First-principles data

10 um 4H-AlGaN<sub>2</sub> (dopant conc. 2E+15 cm-3); DFT-PBEsol; energy above the binaries: 14.6 meV per atom